{"formula": "baddeleyite (ZrO2)", "xc": "SevenNet-l3i5 (machine-learned potential)", "ΔE relative to Pbcn [meV per atom]": -54.99}
{"formula": "B2 CsBr", "case": "at 2 GPa", "xc": "HSE06@PBE", "computed VBM–CBM gap [eV]": 5.92, "experiment": "CsBr (Pm-3m) at ambient pressure: band gap 7.3 eV"}